Formula; Case; Method; Remark; Result
Si(110), with one F on each top Si atom; "etch step (*Si)(*SiF)SiF2 + HF(g) → (*Si)SiF3 + *SiHF (HF breaking the Si-Si chain bond; once the site has reacted with 1 F2), 1.25 nm² cell"; HSE06-D3(BJ)//r²SCAN+rVV10; r2SCAN+rVV10 missed its lab check on barriers; "ΔE‡ relative to the adsorbed reactants 1.67 eV; transition-state energy relative to the separated reactants 1.46 eV; activation energy of the reverse reaction 2.36 eV; effective barrier (largest energy rise from an earlier to a later state along the pathway) 1.67 eV"
OH-covered a-SiO₂ with 4.1 OH nm⁻²; "reaction (O)2HfCl2* + H2O → (O)2HfCl(OH)* + HCl (co-reactant's ligand exchange; following O-H* + HfCl4 → O-HfCl3* + HCl and then O-H* + O-HfCl3* → (O)2HfCl2* + HCl; the grafted Hf is bonded to two O and one OH of the surface), 1.45 nm² cell"; RPBE//r²SCAN+rVV10; "r2SCAN+rVV10 missed its lab check on barriers; no saddle was found; one patch of a glass that a learned potential made"; forward reaction barrier from the adsorbed state 1.17 eV
Cl-terminated Si₀.₅Ge₀.₅(100)-(2×1) surface with one Cl per dimer atom; etch step Cl2(g) → Cl (held as an anion, near the surface but with no covalent bond to it) + Cl (on the site's own Si and its neighbour Ge), with the surface's Si-Ge parted (the first reaction of Cl2 near the Si-Ge back bond of (*Ge)(*GeCl)(*Si)SiCl), 1.22 nm² cell; rev-vdW-DF2//r²SCAN+rVV10; "r2SCAN+rVV10 missed its lab check on barriers; another bond may react more easily; one random arrangement of the alloy"; "intrinsic barrier from the adsorbed state 0.45 eV; transition-state energy relative to the separated reactants 0.25 eV; Ea,rev 0.52 eV; overall activation energy, taken as the largest climb from any state to a later one 0.45 eV"
β-Si₃N₄(0001) bearing 6.0 NH₂ groups and 6.0 NH groups per nm²; reaction N-H* + Ir(acac)3 → N-Ir(acac)2* + Hacac (first ligand exchange), 1.50 nm² cell; rev-vdW-DF2//r²SCAN+rVV10; r2SCAN+rVV10 missed its lab check on barriers; "forward reaction barrier from the adsorbed state 1.86 eV; reverse reaction barrier measured from an intermediate 1.37 eV; overall barrier height, largest energy difference between any state and a later, higher one, counting desorption 1.86 eV"
amorphous Al₂O₃ film surface with an areal OH density of 7.2/nm²; "reaction C2H3O2* + H* → AcOH at a full inhibitor layer of acetic acid (bound by AcOH + OH* → C2H3O2* + H2O; 5.4 per nm²), 1.11 nm² cell"; r²SCAN+rVV10; "this method missed its lab check on layers' densities and losses; an unconfirmed saddle; one patch of a glass that a learned potential made; the slab has a lower form"; activation barrier 1.75 eV
amorphous HfO₂ film surface with an areal OH density of 6.7/nm²; "reaction CH3S* + H* → MeSH at a full inhibitor layer of methanethiol (bound by MeSH + OH* → CH3S* + H2O; 3.3 per nm²), 1.19 nm² cell"; HSE06-D3(BJ)//r²SCAN+rVV10; "r2SCAN+rVV10 missed its lab check on layers' densities and losses; an unconfirmed saddle; one patch of a glass that a learned potential made"; activation barrier 0.87 eV